- α-quartz silicon(IV) oxide, Zr-Zr pair (Zr<sub>Si</sub>–Zr<sub>Si</sub>), M<sub>tot</sub> = 0 μ_B at q = 0, M<sub>tot</sub> = 1 μ_B at q = -1, metastable state at q = -1: HISS (remark: the same atoms are lower as another defect; the pair isn't bound at some charges; such values missed their lab check) relaxation energy (charge 0, from the geometry of charge -1) 1.50 eV, relaxation energy (charge -1, from the geometry of charge 0) 1.33 eV
- As vacancy near the interface of In<sub>0.5</sub>Al<sub>0.5</sub>As strained in-plane to the In<sub>0.5</sub>Ga<sub>0.5</sub>As(001) lattice, In<sub>0.5</sub>Al<sub>0.5</sub>As side of interface 2, d = 8.1 Å, NN = 2 Al + 2 In: HSE06 (remark: one site in one model; one charge is only metastable; the defect moves or rebonds away from this site; not converged with the cell's size; this method missed its lab check) transition level above valence band of In0.5Ga0.5As (-1/-3) 1.20 eV, transition level below conduction band of In0.5Ga0.5As (-1/-3) -0.69 eV, transition level above valence band of In0.5Al0.5As (-1/-3) 1.43 eV, transition level below conduction band of In0.5Al0.5As (-1/-3) -0.09 eV
- the reaction MoI4(g) + 4 SiH4(g) → MoSi2(s) + 2 SiI2(g) + 8 H2(g): rev-vdW-DF2 (remark: this method missed its lab check, putting depositions too far uphill) electronic reaction energy -1.05 eV, reaction free energy with each gas at 1 bar (200 °C) -4.01 eV, reaction free energy with each gas at 1 bar (300 °C) -4.56 eV, reaction free energy with each gas at 1 bar (400 °C) -5.13 eV
- aqueous redox couple [WO<sub>2</sub>Cl(OH)<sub>2</sub>(H<sub>2</sub>O)]⁻/[WOCl(OH)<sub>3</sub>(H<sub>2</sub>O)]⁻, written as [WO<sub>2</sub>Cl(OH)<sub>2</sub>(H<sub>2</sub>O)]⁻ + H⁺ + e⁻ ⇌ [WOCl(OH)<sub>3</sub>(H<sub>2</sub>O)]⁻: ωB97M-V/C-PCM//B3LYP-D4 with no outer waters (remark: the same calculation in ωB97M-V/SMD missed its lab check) standard reduction potential vs SHE -0.41 V
- am-Ga<sub>2</sub>O<sub>3</sub>, O atom (bonded to 3 Ga; 3.23 Å from the defect) (the lower in coupling of 2 such) at interstitial H (charge -1; as a hydroxyl; nearest metals Ga at 2.4 Å, Ga at 2.6 Å, Ga at 2.6 Å, Ga at 2.7 Å and Ga at 2.8 Å): r²SCAN (remark: such values missed their lab check; a learned potential made the glass; metals trap two of the electrons; includes a lasting rearrangement of the glass) quadrupole coupling C_Q of ¹⁷O 5.98 MHz, field-gradient asymmetry η 0.48
- a free-standing (111) film of 5 cation layers cut from non-polar orthorhombic (Pbcn) HfO2, indexed on a 4.9 × 5.7 × 5.2 Å cell, with 2 H2O taken up on each face per 48 Å² cell: r2SCAN+rVV10 (remark: not checked against measurements; the bare film is only metastable; it may have no barrier to the lower form; sensitive to the arrangement of H; only metastable) change in ionisation energy from the bare film (from the bulk band edge, mean of both faces) -0.11 eV
- P-3m1 HfS<sub>2</sub> doped with 6.2×10^20 cm^-3 As on S sites (2.08% substitution), layered bulk, neutral dopants in a periodic supercell, undoped r2SCAN+rVV10 lattice parameters, without SOC: LAK on r2SCAN+rVV10 geometries (remark: not checked against measurements; the valence band edge is ill-defined) mean energy of the majority-spin As p level in the valence band (above the valence band edge) -0.10 eV, bottom of the majority-spin As p level in the valence band (above the valence band edge) -0.31 eV, top of the majority-spin As p level in the valence band (above the valence band edge) -0.020 eV, filling of the majority-spin As p level in the valence band 100 %, share on As of the majority-spin As p level in the valence band 27 %
- tetragonal ordered In<sub>0.5</sub>Al<sub>0.5</sub>P in P-4m2, substitutional Pb on the In site (Pb<sub>In</sub>): r2SCAN with HSE06 band edges (remark: such peaks were too low in GaN; this method missed its lab check on levels) emission peak if radiative (hole capture at charge 0) 1.22 eV
- adsorbate-free (111) surface of CoSi<sub>2</sub> with Si/Co/Si as its top three atomic layers, C atom (bonded to 3 H and N; one of 6 alike) of intact adsorbed SiH(NMe2)3, surface coverage 0.91 nm⁻²: PBEsol ΔSCF on r2SCAN+rVV10 geometries (remark: not checked against measurements; at best metastable, as a reacted form is lower; the hole is probably overscreened in this small cell) core-level C 1s binding-energy shift (relative to C bonded to 3 H and N in gaseous SiH(NMe2)3, after adding the adsorbate-free surface's work function) 0.14 eV
- SiO<sub>2</sub>/Si<sub>0.5</sub>Ge<sub>0.5</sub>(001) strained to Si, Si dangling bond (backed by two Si and one Ge, a centre of the Pb family) near the interface, 0.9 Å into the Si0.5Ge0.5 from interface 1, total charge 0, reaction: Si• + HF → Si-F + H: LC-ωPBE (remark: one path at one site in one model; the released atom ends up bonded, not free; an end point may not be fully relaxed; more than one step, with one saddle converged; the path dips below its end; not checked against measurements) reverse barrier 1.38 eV
- tetragonal C1 N1 Ti2 in I4<sub>1</sub>/amd, Zr diffusion by exchange with a vacancy, ordered-alloy cell, substitutional defect at Ti as a complex with a Ti monovacancy: r²SCAN (remark: this method missed its lab check; diffusion in real samples may be far faster) activation energy of diffusion with equilibrium vacancies (against bulk Ti) 10.17 eV
- diamond cubic elemental silicon in Fd-3m, S-Ni pair (S<sub>Si</sub>–Ni<sub>i</sub>), minimum-energy configuration at every charge state: r²SCAN relaxation volume (charge 0) 3.2 Å³, slope of the formation energy with tensile biaxial strain in the (001) plane (charge 0, minimum over orientations) -132 meV/%, slope of the formation energy with tensile biaxial strain in the (001) plane (charge 0, maximum over orientations) 30 meV/%, slope of the formation energy with tensile strain under uniaxial stress along [110] (charge 0, minimum over orientations) -161 meV/%, slope of the formation energy with tensile strain under uniaxial stress along [110] (charge 0, maximum over orientations) 37 meV/%
- ZB gallium monoarsenide, As-vacancy pair (As<sub>Ga</sub>–v<sub>Ga</sub>), charge -2, spin 1/2, about Cs symmetry, nucleus: As with 3 Ga at 2.47 to 2.51 Å and 1 As at 2.54 Å, 4.19 Å from the atom with the most spin, mean of 2 alike: PBEsol on HSE06 geometries quadrupole coupling eQVzz/h of ⁷⁵As 109 MHz, net spin on the atom (in its Voronoi cell) 0.120 electrons
- hydroxylated monoclinic ZrO2(-111), with 4.5 bridging OH per nm², reaction O-AlEt2* + H2O → O-AlEt(OH)* + C2H6 (co-reactant's ligand exchange; following O-H* + AlEt3 → O-AlEt2* + C2H6; the grafted Al is bonded to two O of the surface), 1.33 nm² cell: HSE06-D3(BJ)//r2SCAN+rVV10 (remark: not checked against measurements) adsorption energy before reaction (negative if bound) -1.31 eV, reaction energy (from the separated reactants to the separated products, at the best site found) -2.19 eV
- Mo(110) with 0.9 I/nm² on the terrace, etch step *MoI + *I → MoI2(g) (the Mo is an adatom, and takes I from the terrace), 1.12 nm² surface cell: rev-vdW-DF2//r2SCAN+rVV10 (remark: not checked against measurements) reaction energy (to the adsorbed products, before desorption) 0.18 eV
- 3C-carborundum, substitutional Ag on the Si site (Ag<sub>Si</sub>), 3C polytype, charge -1, spin 1, about C3v symmetry, nucleus: Si with 4 C at 1.82 to 1.89 Å, 1.82 Å from the atom with the most spin, mean of 3 alike: DD-PBE0 on HSE06 geometries (remark: the isotropic part lacks core polarization) isotropic ²⁹Si hyperfine coupling a 8.94 MHz, axial ²⁹Si hyperfine coupling b (A∥ = a + 2b) 0.16 MHz
- gaseous tantalum pentaiodide (TaI5), I atom (bonded to Ta; I-Ta 2.71 Å; one of 2 alike), isolated gas-phase molecule: all-electron r2SCAN ΔSCF on r2SCAN+rVV10 geometries (remark: its lab check passed, but lacked some of these elements) core-level I 3d5/2 binding-energy shift (relative to I bonded to H in gaseous HI) -1.77 eV
- a-InGaZnO (In:Ga:Zn = 1:2:1), O atom (bonded to 1 In, 1 Ga and 1 Zn; 3.17 Å from the defect) at interstitial H (charge -1; as a hydroxyl; nearest metals Zn at 2.2 Å, Ga at 2.2 Å, In at 2.7 Å, Zn at 2.8 Å and Ga at 3.1 Å): r²SCAN (remark: not checked against measurements; a learned potential made the glass; metals trap two of the electrons, and in HSE06 such forms are almost never as stable as charge +1; without the cell's charged background, about 0.2 eV higher per unit of positive charge; with the core hole its sign may differ) initial-state O 1s binding-energy shift (relative to its element's mean in the defect-free film) -0.06 eV, initial-state O 1s binding-energy shift (relative to the same atom without the defect) 0.27 eV
- hydroxylated wurtzite ZnO(0001), with 5.6 bridging OH per nm², F atom (bonded to Zn of the surface; accepting an H bond from O) of reacted NF3 (split into NO (with O from the slab, on O) and 3 × F (on Zn)), coverage 0.92 per nm²: HSE06 ΔSCF on r2SCAN+rVV10 geometries (remark: its lab check passed, but had no case like this; the slab has an unscreened polarization field; the slab's own field lowers the top's lines by roughly 0.2 eV against the substrate's; other products may be lower) core-level F 1s binding energy (from the vacuum level of the adsorbate-free surface, calibrated to one measured line) 686.79 eV
- gaseous [LiF]2, name: lithium fluoride dimer: binary-encounter-Bethe (BEB) theory on G0W0 levels//ωB97X-D3(BJ) (remark: this method missed its lab check) peak total electron-impact ionization cross section 5.45 Å²
- Hf-site Ge near the a-HfO<sub>2</sub>/a-SiO<sub>2</sub> interface, layer: amorphous HfO<sub>2</sub>, distance from interface 2: 0.1 Å, bonded atoms: 7 O: HISS (remark: one site in one model; shallow levels aren't counted; includes a wider rearrangement of the stack) stable charge with the Fermi level at the VBM of amorphous HfO2 2 e, stable charge with the Fermi level at the CBM of amorphous HfO2 -2 e
- transition state of the gas-phase reaction Ru(C2H5)Cp(CO)2 + Si(OH)(OSiH3)3 → Ru(OSi(OSiH3)3)Cp(CO)2 + C2H6, singlet path, step 1 of 2; second reactant: a molecular model of a lone silanol; surface modeled: silica: ωB97X-D3(BJ) H-C distance (bond that the reaction forms) 1.28 Å, H-C Mayer bond order (bond that the reaction forms) 0.50
- CoCp2 adsorbed on bare NiSi(010), in the setting Pnma, whose b is the shortest axis, 0.89 intact molecules per nm²: vdW-DF2 (remark: not checked against measurements; the slab relaxes otherwise than in r2SCAN+rVV10; partly dissociated, with a bond stretched by over 18%; the thin slab distorts; the surface is metastable, as it has a lower form; a bond of the surface opens) adsorption energy (negative if bound) -1.30 eV
- wurtzite GaN in P63mc, Li on Ga's site next to Si on Ga's site, charge 0, spin 1/2, about Cs symmetry, nucleus: Ga with 4 N at 1.93 to 1.96 Å, 1.94 Å from the atom with the most spin, mean of 2 alike: PBEsol on HSE06 geometries (remark: the isotropic part lacks core polarization) isotropic ⁶⁹Ga hyperfine coupling a -68.7 MHz, axial ⁶⁹Ga hyperfine coupling b (A∥ = a + 2b) 1.83 MHz
- B1-phase GaN with Zn occupying 8.33% and Sn occupying 8.33% of cation sites, zero external stress, random alloy modelled by one Ga<sub>40</sub>Zn<sub>4</sub>Sn<sub>4</sub>N<sub>48</sub> SQS: r2SCAN+rVV10 (remark: this method missed its lab check) energy relative to the wurtzite phase 783.0 meV per formula unit
- atomic I adsorbed on Si-terminated C54-TiSi2(111) precovered with 6.6 I per nm², surface cell area 1.36 nm²: rev-vdW-DF2 (remark: this method missed its lab check on clean surfaces; the surface itself rearranges) adsorption energy (negative if bound) -1.60 eV, change in adsorption energy from the clean surface (positive if weaker) 0.86 eV
- TS of the protolysis WCl<sub>6</sub>(g) + CH<sub>3</sub>SH(g) → W(CH<sub>3</sub>S)Cl<sub>5</sub>(g) + HCl(g), reaction path with spin multiplicity 1: ωB97X-V magnitude of the imaginary frequency 507 cm-1, total Hirshfeld charge on the first reactant's atoms -0.09 e
- Ca<sub>5</sub>Zr<sub>4</sub>O<sub>13</sub> in the Ruddlesden-Popper structure, sp. gr. Cmc21, zero external stress, indexed on the ideal Ruddlesden-Popper cell, b ≥ a: PBEsol (remark: not checked against measurements) mean bond angle at the anions that join octahedra 145.2 degrees, largest deviation of a cell angle from 90° 1.8 degrees
- bilayer of GaSe-type Ga2SSe (S-Ga-Ga-Se from the bottom) on HfS2 in AbC BccB stacking, bottom-up stacking notation, uppercase anions, strained into a commensurate 1×1 cell: r2SCAN+rVV10 (remark: not checked against measurements) valence band maximum relative to the vacuum above (at 0.17 of the way from Γ to K) -6.095 eV, share of the valence band maximum on layer 1 from the bottom 11 %, share of the valence band maximum on layer 2 from the bottom 89 %, conduction band minimum relative to the vacuum above (at M) -4.874 eV, share of the conduction band minimum on layer 1 from the bottom 99 %, share of the conduction band minimum on layer 2 from the bottom 1 %
- the reaction CH3CH2OH* → CH3CHOH* + H* on Rh(111) precovered with 2.5 Me-amd per nm², 1.57 nm² cell, Me-amd: N,N'-dimethylacetamidinate: harmonic transition-state theory on RPBE//rev-vdW-DF2 (remark: the reactant is unbound in this method, so this means little) log10 of the forward rate constant in s⁻¹ (200 °C) 2.3, log10 of the forward rate constant in s⁻¹ (300 °C) 4.1, log10 of the forward rate constant in s⁻¹ (400 °C) 5.3
- Si-for-Ir substitution at the CSL interface of IrAl(110) and WC-type TaN(0001) (Ta-terminated), area per solute 1.14 nm², supercell with 9:16 surface cells, rotation angle 5.9°, in-plane strains in TaN of -0.4% and -4.2%: PBEsol (remark: the same calculation in r2SCAN missed its lab check; an idealized interface, with no sites tried inside the TaN; the conductor would break within itself first) Rice-Wang change in the work of separation per solute atom (negative if embrittling) (solute on the IrAl fracture surface) -0.54 eV
- Al(CH<sub>3</sub>)<sub>2</sub> adsorbate on Al-terminated Al<sub>3</sub>Ta(110) bearing 5.7 I atoms nm⁻², surface cell area 1.4 nm²: rev-vdW-DF2 (remark: an adsorbed state may be short-lived) net Bader charge on the adsorbate 0.74 e, work function change on adsorption -0.17 eV, highest harmonic wavenumber of the adsorbate 3017 cm-1